HSE06 gives tetragonal ordered Sc0.625Ga0.375N (space group P4mm) (on the lattice of Sc5Al3N8) a calculated smallest direct gap of 1.378 eV.

HSE06 gives TiMnGa (space group I4mm) a calculated smallest direct gap of 0.569 eV, a hole mass (harmonic mean over directions) of 1.595 m_e, a shear modulus (Hill average) of 102.2 GPa, a Young's modulus (Hill average) of 255.0 GPa, an elastic constant C11 of 317.4 GPa and an elastic constant C12 of 104.3 GPa.

DD-RSH-CAM gives rhombohedral BiAlO3 (+2.4% biaxial strain in the (11-20) plane) a calculated smallest direct gap of 5.197 eV.

SG4 predicts that trigonal Ga5AlN6 (space group P3m1) has a calculated smallest direct gap of 1.925 eV.